{"formula": "hcp Rh", "case": "(11-20) surface, d_slab = 9.5 Å", "xc": "PBEsol", "calculated band gap [eV]": 0.0, "measured": "bulk Rh (phase not stated): band gap = 0 eV (a metal, no gap)"}
{"formula": "ordered Sb2S0.5SeTe1.5", "sg": "Cm, #8", "xc": "PET-OMat-S+D3(BJ) (machine-learned potential)", "bulk elastic modulus [GPa]": 34}
{"formula": "ordered SnS0.5Se0.5", "sg": "R-3m, #166", "case": "(11-20) surface, d_slab = 4.1 Å", "xc": "optB86b-vdW", "IP [eV]": 5.0}
{"formula": "ZrS2", "sg": "P-3m1", "case": "sheet, 5 layers", "xc": "HSE06@PBE", "electron affinity [eV]": 5.0}
{"formula": "ordered GaAs0.8Sb0.2", "sg": "Cm, #8", "case": "(010) surface, d_slab = 8.3 Å", "xc": "PBE", "mean nearest-neighbour distance [Å]": 2.500, "film thickness (nucleus to nucleus) [Å]": 7.084, "minimum interatomic distance [Å]": 2.464}
{"formula": "ordered Hf0.25Zr0.25Ti0.5N", "sg": "I-4m2, #119", "case": "neutral N-site vacancy (V_N) (next to 1 Hf, 3 Ti and 2 Zr), 32 atoms per supercell", "xc": "r2SCAN", "N(E) within ~0.4 eV of EF [states/eV per atom]": 0.406}
{"formula": "ordered Sn0.5Ge0.5", "sg": "P-6m2, #187", "case": "(0001) surface, hydrogen-terminated film, 21.1 Å thick", "xc": "LDA", "N(E) within ~0.2 eV of EF [states/eV per atom]": 0.025}
{"formula": "PdAu", "sg": "R-3m, #166", "case": "(10-10) surface, d_slab = 6.5 Å", "xc": "PBEsol", "mean nearest-neighbour distance [Å]": 2.732, "film thickness (nucleus to nucleus) [Å]": 5.512, "minimum interatomic distance [Å]": 2.675}